Simulation summary

## cubic diamond (C), sulfur–vacancy pair moving on the carbon sublattice, path: the lowest for long-range travel, charge 0
hybrid DFT (HSE06) results
remark: the same calculation in r2SCAN missed its lab check
activation volume for migration (positive when the barrier increases with pressure): 4.7 Å^3
rate of change of the diffusion barrier with equibiaxial tensile strain in the (001) plane, lowest value over orientations: -399 meV/%
maximum ∂Em/∂ε_biax over orientations, (001) plane, tensile strain positive: 62 meV/%
lowest (signed) strain coefficient of the migration energy among orientations, under uniaxial tension along [110]: -277 meV/%
largest (most positive) strain coefficient of the migration energy among orientations, under uniaxial tension along [110]: 278 meV/%

## GaP, germanium interstitial migration, path: the lowest for long-range travel, charge +2
DFT-PBEsol results
remark: a rival form or path lies close; not checked against measurements
activation volume for migration (positive when the barrier increases with pressure): 1.9 Å^3
rate of change of the diffusion barrier with equibiaxial tensile strain in the (001) plane, lowest value over orientations: -14 meV/%
maximum ∂Em/∂ε_biax over orientations, (001) plane, tensile strain positive: -5 meV/%
lowest (signed) strain coefficient of the migration energy among orientations, under uniaxial tension along [110]: -52 meV/%
largest (most positive) strain coefficient of the migration energy among orientations, under uniaxial tension along [110]: 38 meV/%

## C-type Sc₂O₃, sulfur interstitial migration, path: the lowest for long-range travel, charge +2
DFT-PBEsol results
remark: a rival form or path lies close; not checked against measurements
activation volume for migration (positive when the barrier increases with pressure): -1.6 Å^3
rate of change of the diffusion barrier with equibiaxial tensile strain in the (001) plane, lowest value over orientations: -132 meV/%
maximum ∂Em/∂ε_biax over orientations, (001) plane, tensile strain positive: 265 meV/%
lowest (signed) strain coefficient of the migration energy among orientations, under uniaxial tension along [110]: -67 meV/%
largest (most positive) strain coefficient of the migration energy among orientations, under uniaxial tension along [110]: 105 meV/%

## Cu₂O (Pn3̄m), sulfur interstitial migration, path: the lowest for long-range travel, charge 0
DFT-PBEsol results
remark: a rival form or path lies close; an unconfirmed saddle; depends on the cell's size; not checked against measurements
activation volume for migration (positive when the barrier increases with pressure): -12.0 Å^3

## GaAs, argon interstitial migration, path: the lowest for long-range travel, charge 0
DFT-PBEsol results
remark: the same calculation in r2SCAN missed its lab check
activation volume for migration (positive when the barrier increases with pressure): 4.9 Å^3
rate of change of the diffusion barrier with equibiaxial tensile strain in the (001) plane, lowest value over orientations: -30 meV/%
maximum ∂Em/∂ε_biax over orientations, (001) plane, tensile strain positive: -20 meV/%
lowest (signed) strain coefficient of the migration energy among orientations, under uniaxial tension along [110]: -47 meV/%
largest (most positive) strain coefficient of the migration energy among orientations, under uniaxial tension along [110]: 28 meV/%

## zinc-blende ZnS (F-43m), Si migration by the interstitial mechanism, path: the lowest for long-range travel, charge 0
DFT (r2SCAN) results
remark: a rival form or path lies close; not checked against measurements
activation volume for migration (positive when the barrier increases with pressure): -2.1 Å^3
rate of change of the diffusion barrier with equibiaxial tensile strain in the (001) plane, lowest value over orientations: -1 meV/%
maximum ∂Em/∂ε_biax over orientations, (001) plane, tensile strain positive: 28 meV/%
lowest (signed) strain coefficient of the migration energy among orientations, under uniaxial tension along [110]: -38 meV/%
largest (most positive) strain coefficient of the migration energy among orientations, under uniaxial tension along [110]: 66 meV/%

## bixbyite In₂O₃, chromium interstitial migration, path: the lowest for long-range travel, charge +3
DFT (r2SCAN) results
remark: depends on the cell's size; a rival form or path lies close; not checked against measurements
activation volume for migration (positive when the barrier increases with pressure): 5.3 Å^3

## anatase TiO₂ (I4₁/amd), sulfur–vacancy pair moving on the oxygen sublattice, path: the lowest for long-range travel, charge +2
DFT (r2SCAN) results
remark: a rival form or path lies close; not checked against measurements
activation volume for migration (positive when the barrier increases with pressure): 3.9 Å^3
dE_m/dε for in-plane biaxial strain, (001) plane (ε > 0 in tension): 48 meV/%
lowest (signed) strain coefficient of the migration energy among orientations, under uniaxial tension along [100]: -38 meV/%
largest (most positive) strain coefficient of the migration energy among orientations, under uniaxial tension along [100]: 77 meV/%

## Pt (Fm-3m), Mo migration by the vacancy mechanism, path: the lowest for long-range travel, on Pt's site, paired with a vacancy of Pt
RPBE results
remark: an unconfirmed saddle; the same calculation in PBEsol missed its lab check
activation volume for migration (positive when the barrier increases with pressure): 4.0 Å^3
rate of change of the diffusion barrier with equibiaxial tensile strain in the (111) plane, lowest value over orientations: -64 meV/%
maximum ∂Em/∂ε_biax over orientations, (111) plane, tensile strain positive: -22 meV/%
lowest (signed) strain coefficient of the migration energy among orientations, under uniaxial tension along [100]: -95 meV/%
largest (most positive) strain coefficient of the migration energy among orientations, under uniaxial tension along [100]: 33 meV/%

## theta-Al₂O₃, indium interstitial migration, path: the lowest for long-range travel along one line, charge +1
DFT-PBEsol results
remark: a rival form or path lies close; not checked against measurements
activation volume for migration (positive when the barrier increases with pressure): -5.7 Å^3
dE_m/dε for in-plane biaxial strain, (001) plane (ε > 0 in tension): 8 meV/%
strain coefficient of the migration energy under uniaxial tension along [100]: 17 meV/%

## wurtzite BeO, magnesium–vacancy pair moving on the beryllium sublattice, path: the lowest for long-range travel within one plane, charge -2
DFT-PBEsol results
remark: a rival form or path lies close; not checked against measurements
activation volume for migration (positive when the barrier increases with pressure): -0.3 Å^3
dE_m/dε for in-plane biaxial strain, (001) plane (ε > 0 in tension): 33 meV/%
lowest (signed) strain coefficient of the migration energy among orientations, under uniaxial tension along [100]: -18 meV/%
largest (most positive) strain coefficient of the migration energy among orientations, under uniaxial tension along [100]: 73 meV/%

## alpha-quartz GeO₂ (P3₁21), arsenic interstitial migration, path: the lowest for long-range travel, charge -1
DFT-PBEsol results
remark: a rival form or path lies close; not checked against measurements
activation volume for migration (positive when the barrier increases with pressure): 7.0 Å^3
dE_m/dε for in-plane biaxial strain, (001) plane (ε > 0 in tension): -39 meV/%
lowest (signed) strain coefficient of the migration energy among orientations, under uniaxial tension along [100]: -62 meV/%
largest (most positive) strain coefficient of the migration energy among orientations, under uniaxial tension along [100]: 14 meV/%

## rhombohedral LaAlO₃, silver interstitial migration, path: the lowest for long-range travel, charge +1
DFT-PBEsol results
remark: rough, as the host's stress is far from linear; a rival form or path lies close; not checked against measurements
activation volume for migration (positive when the barrier increases with pressure): 4.8 Å^3
dE_m/dε for in-plane biaxial strain, (001) plane (ε > 0 in tension): -33 meV/%
lowest (signed) strain coefficient of the migration energy among orientations, under uniaxial tension along [100]: -137 meV/%
largest (most positive) strain coefficient of the migration energy among orientations, under uniaxial tension along [100]: 72 meV/%

## rock-salt TaC (Fm-3m), Zr migration by the vacancy mechanism, path: the lowest for long-range travel, on Ta's site, paired with a vacancy of Ta
DFT-PBEsol results
remark: a rival form or path lies close; not checked against measurements
activation volume for migration (positive when the barrier increases with pressure): 7.3 Å^3
rate of change of the diffusion barrier with equibiaxial tensile strain in the (001) plane, lowest value over orientations: -484 meV/%
maximum ∂Em/∂ε_biax over orientations, (001) plane, tensile strain positive: -150 meV/%
lowest (signed) strain coefficient of the migration energy among orientations, under uniaxial tension along [100]: -208 meV/%
largest (most positive) strain coefficient of the migration energy among orientations, under uniaxial tension along [100]: 79 meV/%

## hcp Co (P6₃/mmc), rhenium–vacancy pair moving on the cobalt sublattice, path: the lowest for long-range travel
DFT-PBEsol results
remark: a rival form or path lies close; the same calculation in RPBE missed its lab check
activation volume for migration (positive when the barrier increases with pressure): 2.0 Å^3
dE_m/dε for in-plane biaxial strain, (001) plane (ε > 0 in tension): -31 meV/%
lowest (signed) strain coefficient of the migration energy among orientations, under uniaxial tension along [100]: -40 meV/%
largest (most positive) strain coefficient of the migration energy among orientations, under uniaxial tension along [100]: 52 meV/%